According to DFT-r2SCAN, a complex of an indium dopant on a gallium site and a lithium dopant on a gallium site in wurtzite gallium mononitride (charge -2, Cs symmetry, local vibrational mode: the 8th highest of 9, in a phonon gap) (remark: its lab check passed, but had no case like this) has a harmonic frequency shift on replacing the defect's ⁷Li with ⁶Li of 8.2 cm^-1.